Calculated properties

| Compound | Space group | System | Theory | Remark | Result |
|---|---|---|---|---|---|
| orthorhombic ZrSi2 | Cmcm | Mn dissolved, rich limits from the elemental reference phases or the onset of spontaneous vacancy formation, neglecting secondary compound phases | optB86b-vdW on r²SCAN geometries | the same calculation in r2SCAN missed its lab check | activation energy for Zr-vacancy-mediated diffusion at equilibrium under Zr-rich conditions, referenced to the most stable site 10.54 eV; equilibrium activation energy for diffusion by the Zr vacancy mechanism, relative to its most stable site (Si-rich limit) 6.52 eV |
| cubic ZrC | Fm-3m | Re dissolved, rich limits from the elemental reference phases or the onset of spontaneous vacancy formation, neglecting secondary compound phases | r²SCAN | this method missed its lab check; this route is in doubt | activation energy for Zr-vacancy-mediated diffusion at equilibrium under Zr-rich conditions, referenced to the most stable site 11.26 eV; equilibrium activation energy for diffusion by the Zr vacancy mechanism, relative to its most stable site (C-rich limit) 10.11 eV |